Simulation summary

When a substitutional antimony impurity at the sulfur site (next to 5 La) in monoclinic lanthanum disulfide (1 in 16) is calculated with DFT (PBEsol), the energy of substitution is 3.81 eV.
When the (10-10) surface of wurtzite GaP (P63mc) (10.0 Å film) is calculated with PBEsol+SOC, the ionization potential is 5.28 eV. When GaP (F-43m) is measured, the ionisation energy is 6 eV (approximate).